Calculations on the band of the torsion of OH bonded to Mo (one mode per cell) at the reacting site before the step O-MoCl3(OH)* + H2O → O-MoCl2(OH)2* + HCl (earlier: MoCl5 binds at O-H and loses Cl as HCl, then H2O replaces the grafted group's Cl with OH, releasing HCl) on SiO2(101) (α-cristobalite, 4.9 single silanols/nm²) (slab model with a cell area of 1.6 nm²) with DFT (PBEsol) (remark: not checked against measurements; less sure, as it couples to atoms that were held) yield an infrared intensity (per cell, field normal to the surface) of 20 km/mol.